DFT results

Task: estimate the r2SCAN+rVV10 result for the band of the Hf-O stretch of OH bonded to Hf (mixed with the motion of the slab's own bonds; the higher in wavenumber of 2 such; one mode per cell) at the reacting site before the step O-Hf(C5H5)(OH)2* + H2O → O-Hf(OH)3* + CpH (earlier: HfCp(NMe2)3 binds at O-H and loses NMe2 as HNMe2, then H2O replaces the grafted group's NMe2 with OH, releasing HNMe2 (twice)) on α-cristobalite SiO2(101) with 4.9 single silanols per nm² (1.6 nm² cell).
Answer: mean bond distance of the stretching bonds 1.940 Å and Cartesian IFC between the bonded atoms in the bond direction 21.3 eV/Å²